Simulation summary

- PbN2S2 (P212121), Se substituting for S (1-fold site), 1 in 16: optB86b-vdW (remark: doubtful: it includes the strain energy of another functional's geometry) ΔE_sub 0.34 eV
- Ca3Ni2Sn4 intermetallic (C2/m, monoclinic), substitutional Al impurity at the Sn site (9-fold site), 1 in 16: HSE06 ΔE_sub 0.25 eV
- Rh7Sn intermetallic (Fm-3m, cubic), substitutional Pb impurity at the Sn site, 1 in 4: PBEsol ΔE_sub 1.55 eV
- tetragonal zircon BVO, substitutional Ca impurity at the Bi site, 1 in 6: LDA (remark: doubtful: it includes the strain energy of another functional's geometry) ΔE_sub -3.16 eV
- In6AlPSb6 (P1), Pb substituting for In (site 3 of 3), 1 in 12: PET-OMat-S (machine-learned potential) ΔE_sub 0.70 eV
- Se2Cl (C2/m, monoclinic), substitutional Sb impurity at the Se site (3-fold site), 1 in 24: r2SCAN+D3(BJ) ΔE_sub -0.56 eV
- Cu2CdSnS4 (Pmn21), Bi substituting for Cd, 1 in 4: SevenNet-l3i5 (machine-learned potential) ΔE_sub 1.16 eV
- AgAl4 intermetallic (I4/mmm, tetragonal), substitutional Cd impurity at the Ag site, 1 in 5: PET-OMAD-S (machine-learned potential) ΔE_sub 0.56 eV
- Hf3ZrO (hafnium zirconium oxide) (R-3m, rhombohedral), substitutional Ti impurity at the Zr site, 1 in 7: r2SCAN ΔE_sub 0.14 eV
- TiNiSb (F-43m), Co substituting for Ni, 1 in 8: PET-OMat-S (machine-learned potential) ΔE_sub -0.53 eV
- Au2Sb (gold antimonide) (P6_3/mmc, hexagonal), substitutional Sn impurity at the Sb site, 1 in 8: PET-OMAD-S (machine-learned potential) ΔE_sub -0.37 eV
- InSb (P3m1), Sn substituting for Sb, 1 in 18: BEEF-vdW (remark: doubtful) ΔE_sub 0.67 eV
- Ca2Co3O8 (calcium cobalt oxide) (C2/m, monoclinic), substitutional N impurity at the O site (site 1 of 3), 1 in 16: HSE06 (remark: doubtful: the cell isn't fully relaxed) ΔE_sub 4.12 eV
- Hg2Zn4S5Se (P3m1), Ga substituting for Hg (site 1 of 2), 1 in 6: r2SCAN+SOC (remark: doubtful: it includes the strain energy of another functional's geometry) ΔE_sub -0.29 eV
- MgAu2F8 (magnesium gold fluoride) (C2/m, monoclinic), substitutional S impurity at the F site (site 1 of 3), 1 in 24: SevenNet-0 (machine-learned potential) (remark: doubtful: it includes the strain energy of another functional's geometry) ΔE_sub 2.82 eV
- L12 TaCo3 (Pm-3m), Pb substituting for Ta, 1 in 8: SevenNet-l3i5 (machine-learned potential) ΔE_sub 2.49 eV